Calculated properties

Calculations on an oP10-CrB₄(001) slab (4.2 Å slab) with DFT (PBEsol) yield a work function Φ of 4.8 eV.
With r2SCAN+D3(BJ), we obtain for the (110) surface of ScRuIn (space group I4mm) (9.5 Å film) a work function Φ of 4.2 eV.
Calculations on the (110) surface of HfTiTaPd (space group P4mm) (4.6 Å film) with DFT (PBEsol) yield a work function Φ of 4.0 eV.
With optB88-vdW, we obtain for the (110) surface of Sc2ZrPd3 (space group P4/mmm) (9.1 Å film) a work function Φ of 3.3 eV.